Calculated properties

According to r2SCAN, the F-43m AlAs host with silicon incorporated at 1.56% of the aluminum lattice positions (3.4×10²⁰ cm⁻³) (periodically repeated neutral dopants, lattice constants fixed at the undoped r2SCAN values) (remark: not checked against measurements) has an average relative lattice constant change expected on relaxing the supercell of -0.068 %, a ratio of linear lattice strain to dopant concentration, ε/N of -1.99 Å^3 and a computed strain-only band gap change ΔE$_{g}$ on doping of -0.003 eV.
At the r2SCAN level, InAlP$_{2}$ (P-4m2) with a substitutional Ge concentration of 3.4×10²⁰/cm³ (3.12% of Al lattice sites) (periodically doped ordered alloy, neutral impurities, r2SCAN cell parameters from before doping) (remark: not checked against measurements) shows an average relative lattice constant change expected on relaxing the supercell of 0.065 %, a relative c-axis expansion expected on cell optimization of 0.012 %, an in-plane lattice strain (⊥ c) on relaxing the cell of 0.091 %, a ratio of linear lattice strain to dopant concentration, ε/N of 1.90 Å^3 and a computed strain-only band gap change ΔE$_{g}$ on doping of 0.006 eV.
According to r2SCAN, molybdenum-doped rutile GeO$_{2}$ (P42/mnm), 2.08% Ge-site substitution, 7.5×10²⁰ cm⁻³ (periodically repeated neutral dopants, lattice constants fixed at the undoped r2SCAN values) (remark: not checked against measurements) has an average relative lattice constant change expected on relaxing the supercell of 0.170 %, a relative c-axis expansion expected on cell optimization of 0.258 %, an in-plane lattice strain (⊥ c) on relaxing the cell of 0.126 %, a ratio of linear lattice strain to dopant concentration, ε/N of 2.28 Å^3 and a computed strain-only band gap change ΔE$_{g}$ on doping of -0.077 eV.
According to r2SCAN, AlP:Mg (F-43m, [Mg] = 1.5×10²¹ cm⁻³, 6.25% of the Al sublattice) (periodically repeated neutral dopants, lattice constants fixed at the undoped r2SCAN values) (remark: not checked against measurements) has an average relative lattice constant change expected on relaxing the supercell of 0.357 %, a ratio of linear lattice strain to dopant concentration, ε/N of 2.35 Å^3 and a computed strain-only band gap change ΔE$_{g}$ on doping of 0.019 eV.
At the r2SCAN level, SiGe (F-43m) with Mg on 1.56% of the Ge sites (3.7×10²⁰ cm⁻³) (ordered alloy, periodic array of neutral dopants, at the undoped r2SCAN lattice) (remark: not checked against measurements) shows an average relative lattice constant change expected on relaxing the supercell of 0.131 %, a ratio of linear lattice strain to dopant concentration, ε/N of 3.57 Å^3 and a computed strain-only band gap change ΔE$_{g}$ on doping of 0.006 eV.